Compound  Symmetry  Theory  Result
Ge<sub>4</sub>WO<sub>11</sub>  P-1  r2SCAN  volume per atom 10 Å^3/atom
lanthanum orthotantalate (LaTaO<sub>4</sub>)  C2/c  HSEsol, of the electrons alone, at long wavelengths  optical index n 2.037; birefringence 0.105
NO2F  Fdd2  HSE06  theoretical band-gap energy 6.6 eV
Li2PdAu  Fm-3m  r2SCAN  phonon-limited resistivity at room temperature along the most conductive direction (r2SCAN) 4.00 μΩ·cm; resistivity ratio of the least conductive to the most conductive direction at the r2SCAN level 1.00; phonon contribution to the resistivity at 77 K (Ziman formula, r2SCAN meta-GGA) 0.76 μΩ·cm; phonon-limited temperature coefficient of resistivity α (r2SCAN, 300 K) 0.367 % per K; Drude transport lifetime τ<sub>tr</sub> at room temperature 21.5 fs; intraband plasma energy at the r2SCAN level 7.55 eV